TaNbMo2Se8, atomically thin sheet, uniaxial strain of -0.75% in the sheet plane, transverse to the shortest primitive vector | SevenNet-l3i5 (machine-learned potential) | strain energy per atom: 0.380 meV/atom | uniaxial stress (tension positive): -0.485 N/m
2H-tungsten diselenide (P63/mmc, No. 194), uniaxial [1-100] strain of -0.8% | vdW-DF-cx | strain energy per atom: 0.746 meV/atom | axial stress under uniaxial loading (tensile positive): -1.472 GPa
orthorhombic Ba3SrBi2 (Immm, No. 71), (010) plane strained biaxially by -1.5% | PET-OMat-S (machine-learned potential) | strain energy per atom: 2.849 meV/atom | average in-plane stress (tensile positive): -0.689 GPa
tetragonal NaTaSO2 (P4/mmm, No. 123), (110) plane strained biaxially by -1% | r2SCAN meta-GGA | strain energy per atom: 2.797 meV/atom | average in-plane stress (tensile positive): -2.804 GPa
CdMg2ZnS3Se (Cm), +2.4% biaxial strain in the (001) plane | SevenNet-0+D3(BJ) (machine-learned potential) | strain energy per atom: 4.149 meV/atom | average in-plane stress (tensile positive): 1.179 GPa
monoclinic Cu2SnS3 (dicopper tin trisulfide) (Cc, No. 9), uniaxial [010] strain of -3.6% | GGA-PBEsol | strain energy per atom: 6.576 meV/atom | axial stress under uniaxial loading (tensile positive): -2.848 GPa
rhombohedral MoW3S8 (R3m, No. 160), -2.25% (0001) biaxial strain, out-of-plane dimension fixed | DFT-LDA | strain energy per atom: 18.41 meV/atom | average in-plane stress (tensile positive): -8.178 GPa
cubic Sr2ZrTiO6 (Fm-3m, No. 225), (111) plane strained biaxially by +1% | GGA-PBEsol | strain energy per atom: 2.336 meV/atom | average in-plane stress (tensile positive): 3.083 GPa
orthorhombic LiH2OCl (Cmcm, No. 63), (100) plane strained biaxially by +1.5% | WC | strain energy per atom: 0.821 meV/atom | average in-plane stress (tensile positive): 0.807 GPa
monoclinic In7AlP7As (Pm, No. 6), +1.5% (001) biaxial strain, out-of-plane dimension fixed | MACE-MPA-0 (machine-learned potential) | strain energy per atom: 5.894 meV/atom | average in-plane stress (tensile positive): 2.329 GPa
orthorhombic CGeSi4 (Imm2, No. 44), +3% strain along [100], no Poisson relaxation | SevenNet-l3i5 (machine-learned potential) (remark: doubtful: it relaxed to a cell whose proportions differ from the given one's by over 8%) | strain energy per atom: 7.978 meV/atom | axial stress under uniaxial loading (tensile positive): 4.836 GPa
trigonal PbSi5C6 (P3m1, No. 156), (10-10) plane strained biaxially by -1.6% | GFN1-xTB (tight binding) | strain energy per atom: 8.144 meV/atom | average in-plane stress (tensile positive): -6.821 GPa